Calculated properties

When an O atom (bonded to 2 In and 1 Ga; 2.17 Å from the defect) at interstitial H (charge +1; as a hydroxyl; nearest metals In at 2.4 Å, In at 2.6 Å, Ga at 2.9 Å, Ga at 3.0 Å and Zn at 3.2 Å) in amorphous InGaZnO4 of low density (5.24 g/cm³) is calculated with LAK on r²SCAN geometries (remark: such values missed their lab check; a learned potential made the glass), the ¹⁷O quadrupole coupling C_Q (eQV_zz/h) is -2.96 MHz.